| Crystal | Symmetry | System | Theory | Mean density of states in a window of roughly ±0.2 eV centred on E$_{F}$ [states/eV per atom] |
|---|---|---|---|---|
| Mg3PdCu | Cmcm | (100) surface, 8.9 Å film | rev-vdW-DF2 | 0.423 |